Calculated properties

Q: What does PBEsol give for a (010) slab of Li₂TlCl₃ (thickness ≈ 8 Å, indices referred to the ordered cell, In substituted for the outermost Tl)?
A: The calculated smallest direct gap is 3.235 eV.

Task: estimate the HISS result for the (010) facet of InAuZrTe₃ (P2₁/m, no. 11) (8.1 Å slab).
Answer: calculated smallest direct gap 1.281 eV